Relaxed structures from a DFT study of these cases:
- the reaction Zr(CH3COO)3* + F* + CH3COOH(g) → Zr(CH3COO)4* + HF(g) at a top Zr atom (originally bonded to 6 F; already out on the surface, 6.4 Å from its lattice site) on fluorinated monoclinic ZrO2(-111), with 18.0 F per nm²
- the reaction Zr(CH3COO)4* → Zr vacancy + Zr(CH3COO)4(g) at a top Zr atom (originally bonded to 6 F; already out on the surface, 6.4 Å from its lattice site) on fluorinated monoclinic ZrO2(-111), with 18.0 F per nm²
- the reaction Zr* + 4 F* → Zr vacancy + ZrF4(g) at a top Zr atom (originally bonded to 6 F; already out on the surface, 6.4 Å from its lattice site) on fluorinated monoclinic ZrO2(-111), with 18.0 F per nm²
- the reaction Zr* + 4 F* + 4 CH3COOH(g) → Zr vacancy + Zr(CH3COO)4(g) + 4 HF(g) at a top Zr atom (originally bonded to 6 F; already out on the surface, 6.4 Å from its lattice site) on fluorinated monoclinic ZrO2(-111), with 18.0 F per nm²
- a top Zr atom (originally bonded to 6 F; already out on the surface, 6.4 Å from its lattice site) carrying 3 CH3COO (the surface has 3 F fewer) on fluorinated monoclinic ZrO2(-111), with 18.0 F per nm²
- a top Zr atom (originally bonded to 6 F; already out on the surface, 6.4 Å from its lattice site) carrying 4 CH3COO (the surface has 4 F fewer) on fluorinated monoclinic ZrO2(-111), with 18.0 F per nm²

They can include metastable forms and reference structures, such as a clean host or a free molecule. Learned potentials proposed many of the starting structures, and made any amorphous part.

A slab (C8F44H12O56Zr36), relaxed in r2SCAN+rVV10 with the first 48 atoms held:
156
Lattice="11.9703 0 0 -4.9808 11.1149 0 0 0 30" pbc="T T F"
F 9.416 1.998 6.005
F 3.769 5.708 6.004
F -1.879 9.416 6
F 6.556 1.361 6.582
F 0.907 5.067 6.582
F 7.224 8.771 6.582
F 2.499 2.951 6.812
F 8.819 6.657 6.812
F 3.168 10.36 6.813
F -0.054 2.424 6.918
F 6.268 6.127 6.92
F 0.618 9.832 6.919
F 1.662 0.015 7.116
F 7.983 3.722 7.116
F 2.332 7.427 7.116
F 10.669 0.321 7.457
F 5.018 4.027 7.457
F -0.633 7.733 7.457
Zr 9.733 2.516 7.792
Zr 4.082 6.221 7.793
Zr -1.568 9.925 7.79
O 4.276 0.652 7.855
O -1.375 4.358 7.854
O 4.945 8.062 7.856
Zr 6.382 0.217 8.083
Zr 0.73 3.923 8.081
Zr 7.05 7.628 8.082
Zr 3.832 2.529 8.253
Zr -1.818 6.235 8.253
Zr 4.502 9.94 8.254
F 8.421 0.907 8.529
F 2.77 4.612 8.528
F -2.88 8.319 8.529
Zr 0.496 0.382 8.725
Zr 6.815 4.087 8.724
Zr 1.165 7.793 8.724
F 1.828 2.098 8.913
F 8.149 5.802 8.914
F 2.499 9.507 8.915
O 5.924 2.207 8.965
O 0.273 5.912 8.964
O 6.593 9.617 8.966
O -0.662 2.122 9.224
O 5.658 5.827 9.225
O 0.008 9.533 9.225
O 8.57 3.279 9.473
O 2.92 6.984 9.473
O -2.73 10.69 9.473
O 3.857 2.991 10.203
O -1.799 6.649 10.196
O 4.514 10.356 10.208
O 1.008 3.922 10.536
O 7.329 7.653 10.519
O 6.666 0.23 10.551
O 0.238 0.284 10.837
O 6.547 4.011 10.846
O 0.903 7.716 10.825
Zr -0.071 5.701 11.128
Zr 6.232 9.437 11.15
Zr 5.529 2.038 11.155
O 4.244 0.453 11.273
O 4.909 7.88 11.31
Zr -0.278 2.329 11.372
O -1.376 4.148 11.395
Zr 6.046 6.083 11.379
Zr 0.396 9.785 11.376
O 9.673 1.743 11.526
Zr 8.61 3.579 11.524
Zr 2.95 7.218 11.457
Zr -2.686 10.966 11.546
O 4.099 5.436 11.59
O -1.553 9.153 11.616
Zr 8.449 0.162 11.746
Zr -2.869 7.571 11.736
Zr 2.785 3.854 11.791
O 1.841 1.914 12.041
O 8.098 5.637 12.069
O 2.465 9.277 12.119
O 1.709 5.672 12.316
O 7.305 1.987 12.369
O -3.982 9.365 12.385
O -1.144 6.633 12.639
O 4.445 2.852 12.728
O 5.241 10.399 12.707
O -0.32 2.136 13.389
O 6.096 6.487 13.443
O 0.522 10.309 13.446
F 3.403 7.437 13.543
O 8.766 3.751 13.65
O -2.416 11.093 13.695
O 8.107 0.101 13.911
O -3.182 7.378 13.882
F 0.911 7.559 13.948
O 2.339 3.681 14.021
F 6.296 3.969 14.003
Zr 1.392 1.774 14.187
Zr 7.793 5.535 14.233
Zr 2.23 9.257 14.226
F -0.025 5.028 14.294
Zr 7.864 2.179 14.481
Zr -1.141 6.919 14.596
F -4.746 11.06 14.626
Zr 4.405 3.462 14.728
F 6.415 8.808 14.713
Zr -3.449 9.327 14.685
Zr 5.102 10.806 14.709
F 5.867 1.585 14.862
O 3.967 5.413 14.913
Zr 1.842 5.608 14.934
O -1.374 8.887 14.884
O 4.063 9.182 15.129
Zr -0.66 10.815 15.132
Zr 4.925 7.234 15.186
F 3.421 1.716 15.267
O 9.525 1.553 15.454
F -2.469 5.693 15.544
F 6.698 6.25 15.823
F 2.606 7.357 15.769
F 1.054 9.63 15.808
O 7.678 3.8 15.956
F 0.206 6.602 16.114
F -2.618 10.671 16.097
O 0.882 2.061 16.172
F -3.647 8.356 16.343
F 4.992 3.45 16.573
F 1.901 4.638 16.565
F 5.772 10.794 16.698
F 4.73 0.219 16.938
F 4.893 7.353 17.093
O 3.22 11.033 17.111
C 7.672 3.614 17.229
O -1.548 3.545 17.293
C 0.983 1.808 17.426
Zr 9.842 1.434 17.579
O 7.912 2.464 17.665
H 2.943 1.139 17.84
H 2.775 2.883 17.815
H 7.928 5.629 17.844
O -0.017 1.436 18.082
C 2.285 1.962 18.125
C 7.375 4.739 18.146
H 6.316 4.989 18.055
H 2.949 8.544 18.279
C 3.299 10.605 18.302
H 1.491 9.528 18.393
H -1.45 5.883 18.538
C -1.499 3.762 18.554
H 0.094 5.108 18.811
C 2.516 9.431 18.751
O 9.089 0.103 19.088
C -0.969 5.056 19.062
H 2.13 1.943 19.2
H 7.604 4.449 19.168
O 10.082 2.836 19.324
H 2.555 9.327 19.832
H -1.104 5.141 20.136

A slab (C8F44H12O56Zr36), relaxed in r2SCAN+rVV10 with the first 48 atoms held:
156
Lattice="11.9703 0 0 -4.9808 11.1149 0 0 0 30" pbc="T T F"
F 9.416 1.998 6.005
F 3.769 5.708 6.004
F -1.879 9.416 6
F 6.556 1.361 6.582
F 0.907 5.067 6.582
F 7.224 8.771 6.582
F 2.499 2.951 6.812
F 8.819 6.657 6.812
F 3.168 10.36 6.813
F -0.054 2.424 6.918
F 6.268 6.127 6.92
F 0.618 9.832 6.919
F 1.662 0.015 7.116
F 7.983 3.722 7.116
F 2.332 7.427 7.116
F 10.669 0.321 7.457
F 5.018 4.027 7.457
F -0.633 7.733 7.457
Zr 9.733 2.516 7.792
Zr 4.082 6.221 7.793
Zr -1.568 9.925 7.79
O 4.276 0.652 7.855
O -1.375 4.358 7.854
O 4.945 8.062 7.856
Zr 6.382 0.217 8.083
Zr 0.73 3.923 8.081
Zr 7.05 7.628 8.082
Zr 3.832 2.529 8.253
Zr -1.818 6.235 8.253
Zr 4.502 9.94 8.254
F 8.421 0.907 8.529
F 2.77 4.612 8.528
F -2.88 8.319 8.529
Zr 0.496 0.382 8.725
Zr 6.815 4.087 8.724
Zr 1.165 7.793 8.724
F 1.828 2.098 8.913
F 8.149 5.802 8.914
F 2.499 9.507 8.915
O 5.924 2.207 8.965
O 0.273 5.912 8.964
O 6.593 9.617 8.966
O -0.662 2.122 9.224
O 5.658 5.827 9.225
O 0.008 9.533 9.225
O 8.57 3.279 9.473
O 2.92 6.984 9.473
O -2.73 10.69 9.473
O 3.845 2.97 10.221
O -1.796 6.646 10.204
O 4.511 10.344 10.2
O 6.657 0.221 10.528
O 7.323 7.643 10.505
O 0.999 3.933 10.569
O 0.241 0.296 10.83
O 6.548 4.001 10.842
O 0.9 7.708 10.834
Zr 6.251 9.424 11.124
Zr 5.522 2.039 11.168
Zr -0.102 5.714 11.176
O 4.248 0.467 11.344
Zr 6.034 6.075 11.336
O 4.919 7.873 11.343
Zr -0.272 2.334 11.36
O -1.393 4.14 11.426
Zr 0.404 9.783 11.37
O 9.665 1.727 11.504
Zr 8.604 3.54 11.524
O 4.074 5.434 11.518
Zr 2.946 7.206 11.454
O -1.542 9.165 11.57
Zr -2.694 10.958 11.556
Zr 8.434 0.151 11.729
Zr -2.85 7.602 11.748
Zr 2.793 3.863 11.826
O 8.099 5.63 12.03
O 1.865 1.915 12.06
O 2.491 9.252 12.113
O -3.972 9.38 12.337
O 7.281 1.949 12.368
O 1.706 5.671 12.352
O -1.191 6.638 12.693
O 5.25 10.394 12.664
O 4.543 2.97 12.785
O -0.326 2.109 13.363
O 5.998 6.295 13.424
O 0.6 10.327 13.409
F 3.39 7.378 13.559
O 8.648 3.687 13.664
O -2.486 11.09 13.741
O 8.128 0.064 13.9
O -3.276 7.403 13.855
O 2.327 3.674 14.039
F 0.902 7.542 13.978
Zr 7.781 5.543 14.105
Zr 1.372 1.773 14.18
Zr 2.237 9.22 14.217
F -0.055 5.058 14.337
Zr 7.849 2.081 14.533
F 6.431 8.707 14.541
O -1.344 8.973 14.56
Zr 5.145 10.735 14.626
F 6.435 3.901 14.655
Zr -1.223 6.966 14.709
F -4.73 11.022 14.674
F 5.803 1.501 14.798
Zr 4.385 3.438 14.829
Zr -3.424 9.278 14.85
Zr 1.807 5.622 14.932
O 3.953 5.385 15.004
O 4.086 9.136 15.115
Zr -0.629 10.833 15.057
Zr 4.936 7.176 15.186
O 9.705 1.521 15.256
F 3.362 1.688 15.283
F 9.464 5.472 15.347
F 6.803 6.303 15.792
F 2.612 7.34 15.804
F 1.01 9.559 15.771
O 0.783 2.011 16.194
F 0.176 6.651 16.159
F -2.636 7.808 16.19
F -2.465 10.537 16.188
F 7.935 2.783 16.479
F 1.816 4.618 16.548
F 4.823 3.318 16.694
O 8.014 0.209 16.823
O 7.4 9.338 16.793
O 5.685 10.751 16.82
F 4.785 0.225 16.878
O -1.529 3.758 17.049
F 4.981 7.442 17.085
Zr 9.704 1.72 17.323
C 6.518 9.946 17.417
C 0.815 1.893 17.46
H 2.784 1.2 17.826
H 2.581 2.929 17.97
H 9.228 6.11 18.007
H 2.468 8.958 18.004
O -0.254 1.69 18.11
C 9.916 4.133 18.146
C 2.996 10.993 18.052
C 2.105 1.973 18.192
H -1.024 5.972 18.34
H 1.129 10.061 18.267
C 2.168 9.865 18.535
C -1.998 5.549 18.581
O 9.32 3.238 18.837
O 8.721 0.546 18.851
C 6.362 9.707 18.878
H 5.707 8.836 18.975
H 1.945 1.866 19.261
H 7.327 9.454 19.311
H 5.901 10.548 19.387
H -2.224 5.634 19.641
H 2.283 9.738 19.607

A slab (C8F44H12O56Zr36), relaxed in r2SCAN+rVV10 with the first 48 atoms held:
156
Lattice="11.9703 0 0 -4.9808 11.1149 0 0 0 30" pbc="T T F"
F 9.416 1.998 6.005
F 3.769 5.708 6.004
F -1.879 9.416 6
F 6.556 1.361 6.582
F 0.907 5.067 6.582
F 7.224 8.771 6.582
F 2.499 2.951 6.812
F 8.819 6.657 6.812
F 3.168 10.36 6.813
F -0.054 2.424 6.918
F 6.268 6.127 6.92
F 0.618 9.832 6.919
F 1.662 0.015 7.116
F 7.983 3.722 7.116
F 2.332 7.427 7.116
F 10.669 0.321 7.457
F 5.018 4.027 7.457
F -0.633 7.733 7.457
Zr 9.733 2.516 7.792
Zr 4.082 6.221 7.793
Zr -1.568 9.925 7.79
O 4.276 0.652 7.855
O -1.375 4.358 7.854
O 4.945 8.062 7.856
Zr 6.382 0.217 8.083
Zr 0.73 3.923 8.081
Zr 7.05 7.628 8.082
Zr 3.832 2.529 8.253
Zr -1.818 6.235 8.253
Zr 4.502 9.94 8.254
F 8.421 0.907 8.529
F 2.77 4.612 8.528
F -2.88 8.319 8.529
Zr 0.496 0.382 8.725
Zr 6.815 4.087 8.724
Zr 1.165 7.793 8.724
F 1.828 2.098 8.913
F 8.149 5.802 8.914
F 2.499 9.507 8.915
O 5.924 2.207 8.965
O 0.273 5.912 8.964
O 6.593 9.617 8.966
O -0.662 2.122 9.224
O 5.658 5.827 9.225
O 0.008 9.533 9.225
O 8.57 3.279 9.473
O 2.92 6.984 9.473
O -2.73 10.69 9.473
O 3.847 2.982 10.207
O -1.799 6.636 10.212
O 4.512 10.347 10.2
O 6.654 0.224 10.526
O 7.34 7.643 10.525
O 0.99 3.945 10.554
O 0.239 0.28 10.82
O 0.905 7.718 10.832
O 6.542 4 10.852
Zr 6.253 9.426 11.125
Zr 5.521 2.039 11.172
Zr -0.104 5.715 11.173
O 4.245 0.46 11.321
Zr -0.296 2.327 11.338
Zr 6.044 6.078 11.35
O 4.922 7.878 11.302
Zr 2.952 7.228 11.45
Zr 0.407 9.787 11.375
O 9.651 1.722 11.465
Zr 8.59 3.525 11.548
O -1.388 4.133 11.46
O 4.082 5.449 11.539
Zr -2.687 10.946 11.54
O -1.542 9.159 11.567
Zr 8.423 0.164 11.731
Zr 2.787 3.881 11.79
Zr -2.849 7.592 11.769
O 1.825 1.925 12.024
O 8.112 5.608 12.057
O 2.486 9.281 12.119
O 7.267 1.947 12.384
O 1.714 5.698 12.355
O -3.956 9.383 12.368
O 4.449 2.92 12.749
O -1.168 6.652 12.696
O 5.239 10.379 12.665
O -0.379 1.919 13.322
O 6.048 6.378 13.414
O 0.614 10.346 13.426
F 3.46 7.493 13.533
O 2.564 0.032 13.718
O 8.681 3.65 13.681
O 8.17 0.119 13.919
O -3.255 7.372 13.88
O 2.287 3.671 13.978
F 0.926 7.572 13.977
Zr 1.382 1.762 14.09
Zr 7.799 5.489 14.135
Zr 2.256 9.269 14.234
F 6.312 3.9 14.285
F -0.042 5.038 14.309
F 6.427 8.743 14.544
Zr 7.821 2.089 14.645
O -1.337 8.987 14.558
Zr 5.192 10.805 14.605
F 5.673 1.552 14.723
Zr -1.181 6.98 14.703
F -4.649 11.005 14.692
Zr 4.328 3.435 14.784
O 3.956 5.407 14.879
Zr 1.822 5.617 14.9
Zr -3.407 9.24 14.86
Zr 4.942 7.206 15.138
Zr -0.649 10.87 15.063
O 4.105 9.235 15.189
F -2.417 5.448 15.335
O 9.737 1.575 15.383
F 3.222 1.761 15.412
F 6.796 6.295 15.771
F 2.647 7.354 15.751
F 1.021 9.596 15.791
F 0.405 2.176 15.934
F 0.234 6.593 16.138
O 7.799 3.594 16.232
F -2.583 7.775 16.202
F -2.493 10.527 16.179
O 7.447 0.836 16.485
F 1.942 4.524 16.462
F 4.964 3.416 16.608
O 7.412 9.205 16.809
O 5.869 10.805 16.771
F 4.714 0.264 16.886
F 4.952 7.322 17.058
Zr 10.696 1.913 17.198
C 8.423 4.024 17.244
C 6.546 9.869 17.389
O 9.609 3.667 17.51
C 7.931 0.549 17.602
H 8.163 6.002 17.882
H 6.697 5.013 18.01
H 2.745 9.617 18.001
O 8.963 1.148 18.089
C 7.774 5.013 18.145
H 2.827 2.118 18.327
H 1.274 10.546 18.267
O 0.043 3.261 18.368
C 2.353 10.559 18.403
O 0.268 1.111 18.532
C 0.776 2.283 18.694
H 5.68 8.595 18.786
C 6.197 9.557 18.801
C 2.176 2.444 19.146
H 8.063 4.804 19.174
H 5.555 10.318 19.234
H 2.389 3.484 19.374
H 7.113 9.447 19.378
H 2.641 10.64 19.448
H 2.377 1.79 19.994

A slab (C8F44H12O56Zr36), relaxed in r2SCAN+rVV10 with the first 48 atoms held:
156
Lattice="11.9703 0 0 -4.9808 11.1149 0 0 0 30" pbc="T T F"
F 9.416 1.998 6.005
F 3.769 5.708 6.004
F -1.879 9.416 6
F 6.556 1.361 6.582
F 0.907 5.067 6.582
F 7.224 8.771 6.582
F 2.499 2.951 6.812
F 8.819 6.657 6.812
F 3.168 10.36 6.813
F -0.054 2.424 6.918
F 6.268 6.127 6.92
F 0.618 9.832 6.919
F 1.662 0.015 7.116
F 7.983 3.722 7.116
F 2.332 7.427 7.116
F 10.669 0.321 7.457
F 5.018 4.027 7.457
F -0.633 7.733 7.457
Zr 9.733 2.516 7.792
Zr 4.082 6.221 7.793
Zr -1.568 9.925 7.79
O 4.276 0.652 7.855
O -1.375 4.358 7.854
O 4.945 8.062 7.856
Zr 6.382 0.217 8.083
Zr 0.73 3.923 8.081
Zr 7.05 7.628 8.082
Zr 3.832 2.529 8.253
Zr -1.818 6.235 8.253
Zr 4.502 9.94 8.254
F 8.421 0.907 8.529
F 2.77 4.612 8.528
F -2.88 8.319 8.529
Zr 0.496 0.382 8.725
Zr 6.815 4.087 8.724
Zr 1.165 7.793 8.724
F 1.828 2.098 8.913
F 8.149 5.802 8.914
F 2.499 9.507 8.915
O 5.924 2.207 8.965
O 0.273 5.912 8.964
O 6.593 9.617 8.966
O -0.662 2.122 9.224
O 5.658 5.827 9.225
O 0.008 9.533 9.225
O 8.57 3.279 9.473
O 2.92 6.984 9.473
O -2.73 10.69 9.473
O 3.856 2.984 10.205
O -1.793 6.645 10.194
O 4.511 10.359 10.211
O 1.009 3.933 10.537
O 7.329 7.657 10.515
O 6.664 0.229 10.551
O 0.234 0.281 10.833
O 0.905 7.715 10.826
O 6.546 4.003 10.855
Zr -0.072 5.699 11.13
Zr 6.222 9.442 11.142
Zr 5.538 2.043 11.175
O 4.249 0.459 11.295
Zr -0.283 2.34 11.347
O 4.913 7.881 11.293
O -1.386 4.151 11.405
Zr 6.041 6.08 11.358
Zr 0.402 9.787 11.385
O 9.671 1.73 11.507
Zr 2.949 7.231 11.456
Zr -2.68 10.965 11.527
Zr 8.6 3.542 11.564
O 4.089 5.452 11.558
O -1.559 9.154 11.602
Zr -2.865 7.572 11.715
Zr 8.432 0.172 11.765
Zr 2.799 3.867 11.79
O 1.839 1.904 12.025
O 8.104 5.625 12.053
O 2.462 9.287 12.123
O 1.716 5.686 12.342
O 7.292 1.962 12.401
O -3.981 9.372 12.383
O -1.135 6.65 12.63
O 4.454 2.912 12.735
O 5.218 10.369 12.72
O -0.328 2.167 13.344
O 6.074 6.438 13.424
O 0.514 10.264 13.45
F 3.463 7.518 13.535
O 2.588 -0.001 13.681
O 8.708 3.722 13.7
O -3.185 7.375 13.842
O 8.118 0.087 13.941
F 0.911 7.559 13.949
O 2.298 3.658 13.972
Zr 1.374 1.777 14.124
F 6.315 3.904 14.227
Zr 7.786 5.515 14.175
Zr 2.22 9.265 14.242
F -0.067 5.013 14.267
F -4.752 11.043 14.51
Zr -1.143 6.939 14.58
Zr -3.449 9.321 14.622
F 5.647 1.519 14.705
Zr 7.85 2.098 14.674
F 6.39 8.776 14.708
Zr 5.121 10.766 14.707
Zr 4.354 3.423 14.777
O 3.946 5.397 14.848
Zr 1.814 5.574 14.896
O -1.389 8.904 14.866
Zr -0.702 10.855 15.129
Zr 4.902 7.191 15.184
O 4.029 9.209 15.269
O 9.701 1.547 15.39
F 3.244 1.758 15.391
F -2.488 5.7 15.498
F 2.601 7.312 15.742
F 6.692 6.182 15.804
F 1.032 9.64 15.818
F 0.42 2.059 15.986
F 0.199 6.552 16.094
F -2.734 10.664 16.06
O 7.796 3.646 16.192
F -3.627 8.285 16.273
F 1.939 4.493 16.445
O 7.341 0.926 16.485
F 5.019 3.421 16.578
O 5.964 10.764 16.781
F 4.568 0.168 16.968
F 4.86 7.229 17.094
C 8.494 4.046 17.174
Zr 10.763 1.942 17.342
O 9.715 3.753 17.279
C 7.876 0.587 17.572
H 7.038 8.505 17.84
C 6.504 10.548 17.948
O 8.943 1.118 18.02
H 8.178 5.95 17.991
H 2.621 9.656 17.956
H 6.782 4.865 18.141
C 7.866 4.921 18.197
O 0.255 3.23 18.276
H 1.203 10.636 18.301
C 2.286 10.607 18.382
C 6.565 9.197 18.534
O -0.104 0.448 18.568
H 5.543 8.841 18.684
H 8.245 4.643 19.18
C -0.324 3.221 19.415
H 2.627 10.67 19.412
O 10.571 2.567 19.518
H 7.099 9.236 19.479
H 0.509 4.974 20.257
C 0.282 3.952 20.561
H 1.23 3.474 20.813
H -0.38 3.94 21.423

A slab (C8F44H12O56Zr36), relaxed in r2SCAN+rVV10 with the first 48 atoms held:
156
Lattice="11.9703 0 0 -4.9808 11.1149 0 0 0 30" pbc="T T F"
F 9.416 1.998 6.005
F 3.769 5.708 6.004
F -1.879 9.416 6
F 6.556 1.361 6.582
F 0.907 5.067 6.582
F 7.224 8.771 6.582
F 2.499 2.951 6.812
F 8.819 6.657 6.812
F 3.168 10.36 6.813
F -0.054 2.424 6.918
F 6.268 6.127 6.92
F 0.618 9.832 6.919
F 1.662 0.015 7.116
F 7.983 3.722 7.116
F 2.332 7.427 7.116
F 10.669 0.321 7.457
F 5.018 4.027 7.457
F -0.633 7.733 7.457
Zr 9.733 2.516 7.792
Zr 4.082 6.221 7.793
Zr -1.568 9.925 7.79
O 4.276 0.652 7.855
O -1.375 4.358 7.854
O 4.945 8.062 7.856
Zr 6.382 0.217 8.083
Zr 0.73 3.923 8.081
Zr 7.05 7.628 8.082
Zr 3.832 2.529 8.253
Zr -1.818 6.235 8.253
Zr 4.502 9.94 8.254
F 8.421 0.907 8.529
F 2.77 4.612 8.528
F -2.88 8.319 8.529
Zr 0.496 0.382 8.725
Zr 6.815 4.087 8.724
Zr 1.165 7.793 8.724
F 1.828 2.098 8.913
F 8.149 5.802 8.914
F 2.499 9.507 8.915
O 5.924 2.207 8.965
O 0.273 5.912 8.964
O 6.593 9.617 8.966
O -0.662 2.122 9.224
O 5.658 5.827 9.225
O 0.008 9.533 9.225
O 8.57 3.279 9.473
O 2.92 6.984 9.473
O -2.73 10.69 9.473
O 3.842 2.957 10.207
O -1.81 6.643 10.207
O 4.53 10.407 10.196
O 6.67 0.24 10.541
O 1.005 3.945 10.536
O 7.338 7.633 10.551
O 0.223 0.302 10.832
O 6.554 4.01 10.819
O 0.897 7.7 10.845
Zr 5.542 2.029 11.144
Zr -0.106 5.735 11.156
O 4.908 7.87 11.246
Zr 6.223 9.437 11.153
O 4.25 0.464 11.291
Zr -0.252 2.356 11.295
Zr 6.032 6.071 11.334
O -1.398 4.151 11.35
Zr 0.391 9.784 11.352
Zr 8.619 3.544 11.486
Zr 2.967 7.248 11.51
O 9.755 1.747 11.626
O 4.071 5.441 11.576
O -1.57 9.15 11.577
Zr -2.692 10.982 11.561
Zr 8.455 0.153 11.772
Zr 2.802 3.832 11.817
Zr -2.848 7.583 11.783
O 2.47 9.313 12.047
O 1.751 1.911 12.087
O 8.085 5.567 12.107
O 7.347 2.004 12.33
O 1.67 5.662 12.388
O -3.97 9.396 12.359
O 4.534 2.945 12.7
O -1.164 6.609 12.703
O 5.135 10.272 12.687
F -0.208 2.698 13.376
O 6.046 6.484 13.399
O 0.484 10.125 13.406
O 3.282 7.43 13.623
O 2.711 0.05 13.657
F 8.856 3.724 13.697
O -3.233 7.44 13.904
O 8.085 0.03 13.967
O 2.444 3.715 13.96
Zr 7.698 5.553 14.19
F 0.782 7.565 14.15
Zr 2.169 9.228 14.151
O 0.184 0.125 14.269
Zr 1.449 1.735 14.328
O 6.548 3.882 14.52
Zr 7.543 2.032 14.6
F 0.042 5.252 14.634
Zr 2.056 5.719 14.575
F 6.288 8.842 14.626
Zr -3.534 9.491 14.641
O 5.649 1.428 14.735
Zr -1.263 7 14.733
Zr 5.256 10.889 14.699
F 9.733 1.716 14.834
Zr 4.567 3.357 14.754
O -1.466 8.983 14.928
O 4.106 5.365 14.953
Zr 4.885 7.192 15.079
Zr -0.657 10.92 15.133
F 3.993 9.229 15.307
F 3.278 1.823 15.42
F 9.375 5.566 15.477
F 6.7 6.318 15.807
F 1.171 9.814 15.816
F 0.623 2.386 15.918
F 2.563 7.313 15.877
F -2.833 10.926 15.984
F -3.797 8.554 16.312
F 7.788 2.052 16.505
F 1.916 4.853 16.453
O -0.358 6.979 16.6
F 5.617 10.715 16.584
O 4.776 3.434 16.815
F 4.503 0.099 17.033
O 4.88 7.442 17.12
H 10.097 2.584 17.572
C -0.11 7.334 17.801
C 4.62 3.274 18.071
C 4.085 7.391 18.12
H -2.019 8.243 18.088
H 11.163 1.287 18.192
H -0.645 9.333 18.181
O -0.26 4.513 18.289
C 10.786 2.292 18.363
C -0.067 3.259 18.444
O 3.511 6.329 18.432
O 0.883 6.879 18.416
H 3.002 9.142 18.423
H 5.685 1.519 18.484
C -0.997 8.333 18.455
H 6.658 2.972 18.568
Zr 1.861 4.952 18.626
O 1.124 2.896 18.704
O 3.608 3.696 18.67
C 5.684 2.557 18.825
H 4.718 9.31 18.808
C 3.861 8.646 18.89
H 10.24 2.321 19.31
H -0.948 8.232 19.537
H 5.498 2.604 19.894
H 3.6 8.426 19.922
F 1.756 5.124 20.514

A slab (C8F44H12O56Zr36), relaxed in r2SCAN+rVV10 with the first 48 atoms held:
156
Lattice="11.9703 0 0 -4.9808 11.1149 0 0 0 30" pbc="T T F"
F 9.416 1.998 6.005
F 3.769 5.708 6.004
F -1.879 9.416 6
F 6.556 1.361 6.582
F 0.907 5.067 6.582
F 7.224 8.771 6.582
F 2.499 2.951 6.812
F 8.819 6.657 6.812
F 3.168 10.36 6.813
F -0.054 2.424 6.918
F 6.268 6.127 6.92
F 0.618 9.832 6.919
F 1.662 0.015 7.116
F 7.983 3.722 7.116
F 2.332 7.427 7.116
F 10.669 0.321 7.457
F 5.018 4.027 7.457
F -0.633 7.733 7.457
Zr 9.733 2.516 7.792
Zr 4.082 6.221 7.793
Zr -1.568 9.925 7.79
O 4.276 0.652 7.855
O -1.375 4.358 7.854
O 4.945 8.062 7.856
Zr 6.382 0.217 8.083
Zr 0.73 3.923 8.081
Zr 7.05 7.628 8.082
Zr 3.832 2.529 8.253
Zr -1.818 6.235 8.253
Zr 4.502 9.94 8.254
F 8.421 0.907 8.529
F 2.77 4.612 8.528
F -2.88 8.319 8.529
Zr 0.496 0.382 8.725
Zr 6.815 4.087 8.724
Zr 1.165 7.793 8.724
F 1.828 2.098 8.913
F 8.149 5.802 8.914
F 2.499 9.507 8.915
O 5.924 2.207 8.965
O 0.273 5.912 8.964
O 6.593 9.617 8.966
O -0.662 2.122 9.224
O 5.658 5.827 9.225
O 0.008 9.533 9.225
O 8.57 3.279 9.473
O 2.92 6.984 9.473
O -2.73 10.69 9.473
O 3.862 2.968 10.196
O -1.811 6.656 10.209
O 4.527 10.376 10.206
O 1.008 3.946 10.533
O 6.68 0.236 10.553
O 7.322 7.649 10.558
O 0.218 0.297 10.825
O 6.549 4.01 10.824
O 0.892 7.702 10.834
Zr 5.561 2.016 11.149
O 4.247 0.449 11.242
Zr -0.117 5.742 11.159
Zr 6.203 9.454 11.189
Zr -0.27 2.361 11.279
O -1.403 4.16 11.322
Zr 6.046 6.082 11.35
O 4.893 7.872 11.3
Zr 0.39 9.781 11.347
O 9.752 1.758 11.538
Zr 8.606 3.553 11.483
Zr 2.957 7.252 11.52
Zr -2.684 10.96 11.528
O 4.086 5.444 11.64
O -1.569 9.139 11.585
Zr 8.475 0.173 11.779
Zr 2.803 3.834 11.77
Zr -2.865 7.578 11.796
O 2.46 9.28 12.048
O 1.759 1.878 12.059
O 8.09 5.594 12.089
O 7.364 2.009 12.359
O 1.665 5.7 12.378
O -3.976 9.401 12.373
O 4.487 2.829 12.681
O -1.159 6.61 12.719
O 5.158 10.317 12.75
F -0.099 2.843 13.33
O 6.12 6.586 13.403
O 0.467 10.186 13.397
O 2.704 0.033 13.643
F 8.883 3.771 13.622
O 3.222 7.452 13.797
O 8.065 0.008 13.853
O 2.483 3.724 13.851
O -3.212 7.478 13.925
Zr 2.164 9.312 14.142
Zr 1.471 1.702 14.207
O 6.467 3.911 14.207
Zr 7.713 5.498 14.2
F 0.767 7.626 14.227
O 0.149 0.193 14.25
F 9.847 1.76 14.306
Zr 2.091 5.684 14.559
Zr -3.547 9.533 14.628
Zr 7.635 2.059 14.657
Zr 4.589 3.386 14.683
F 0.073 5.324 14.741
Zr -1.255 7.067 14.73
F 6.267 8.964 14.752
Zr 5.167 10.981 14.819
O 5.73 1.487 14.897
O 4.15 5.385 14.971
O -1.466 9.04 14.994
Zr 4.969 7.215 15.067
Zr -0.637 10.961 15.15
F 3.281 1.821 15.324
F 9.436 5.522 15.339
F 3.958 9.261 15.413
F 6.75 6.253 15.828
F 1.152 9.858 15.814
F 0.654 2.495 15.878
F -2.924 11.021 15.972
F 8.527 0.727 16.076
F 8.056 3.311 16.103
F 2.096 4.365 16.178
O 2.095 6.912 16.305
F -3.798 8.612 16.325
O 11.04 0.219 16.692
O 4.702 3.36 16.83
O -0.909 6.778 16.831
F 4.861 7.428 16.977
F 4.417 0.084 17.06
O -0.7 4.646 17.414
C -1.298 5.758 17.485
C 1.953 6.789 17.592
C 11.702 0.463 17.753
Zr 1.022 3.546 17.8
C 4.217 2.928 17.908
H 2.999 8.584 18.048
O 0.066 1.624 18.115
O 2.963 2.817 18.111
H 8.816 5.002 18.12
H 1.247 8.695 18.134
O 1.668 5.732 18.189
H -3.029 6.791 18.187
C -2.507 5.852 18.347
H -3.864 10.098 18.256
C 2.102 8.056 18.369
H 6.437 9.587 18.48
C 7.122 10.422 18.607
H 6.14 2.892 18.829
H 5.17 1.412 18.971
C 5.139 2.505 18.998
H -2.195 5.757 19.39
H 2.128 7.849 19.435
H -4.766 10.731 19.646
F 0.748 3.726 19.675
H 4.746 2.809 19.967
